Calculated properties

CaZn3Al (I4mm), (100) surface, 6.2 Å film by HSE06 → computed bandgap 0.00 eV
quadruple perovskite CaCu₃Mn₄O₁₂ (No. 204), bismuth-for-manganese substitution (Bi_Mn), 1 in 8 by PBEsol+DMFT → max. long-lived d moment (PM state) 3.082 μB, maximum short-time (τ = 0) d-shell moment 3.275 μB
FeCoNi intermetallic (No. 123), (110) face, 3.5 Å film by optPBE-vdW (remark: doubtful: it includes the strain energy of another functional's geometry) → surface energy 2.38 J m-2
InGa3As3Sb (R3m), neutral In vacancy, 32-atom cell, from the pure elements by r2SCAN → energy of formation 0.95 eV
(112̄0) BaRhTeO₆ surface (No. 149), 7.8 Å film by r2SCAN → work function 5.26 eV
ruthenium iron phosphide (RuFeP₂) (No. 26) by HSE06 → magnetic moment per atom 0.23 Bohr magnetons per atom
Cd₈SeSTe₆ (No. 6) by PBEsol+D3(BJ) → electron effective mass 0.06 mₑ
Ta5V2C7 (R-3m), N substituting for C (site 3 of 4), 14.3% N by r2SCAN → electronic DOS in a window of about ±0.4 eV centered on the Fermi energy 0.415 states/eV per atom
YPt2In, (010) film, about 9 Å thick (on the ordered crystal's own axes), with Ga for the outermost In by PBEsol → work function 4.13 eV
Mg₇HgS₂Te₆ (No. 6) by PET-OMat-S (machine-learned potential) → bulk elastic modulus 37 GPa
Cu2TlAlSe4 (I-42m), Cd substituting for Cu, 1 in 8 by r2SCAN → length of lattice vector a 5.865 Å, lattice constant c 11.29 Å, average distance from the impurity site to the 4 nearest atoms 2.641 Å, relative change in volume per atom 3.020 %
Pb2RuBiO6, (001) film, about 8 Å thick (on the ordered crystal's own axes) by LDA (remark: not the ground state) → electronic DOS in a window of about ±0.2 eV centered on the Fermi energy 0.400 states/eV per atom, spin polarisation in the vicinity of the Fermi level 19.92 %, largest on-site spin moment 1.460 μB
Ti₆Ir₇Al₁₆ intermetallic (No. 225), sodium-for-titanium substitution (Na_Ti), 1 in 6 by MS-PBEl → electronic DOS in a window of about ±0.4 eV centered on the Fermi energy 0.552 states/eV per atom
gallium scandium oxide (GaScO₃) (No. 161) by LDA → computed bandgap 3.82 eV
AuCu3-type YTl3 (Pm-3m), (111) surface, 10.8 Å film by LDA → computed bandgap 0.00 eV [expt.: bulk YTl3 (L1_2, Pm-3m): band gap = 0 eV (a metal, no gap)]
strontium lanthanum titanium oxide (SrLa₃Ti₄O₁₂) (No. 25), chlorine-for-oxygen substitution (Cl_O) (site 2 of 6), 1 in 24 by PBEsol+DMFT → max. long-lived d moment (PM state) 0.542 μB, maximum short-time (τ = 0) d-shell moment 1.401 μB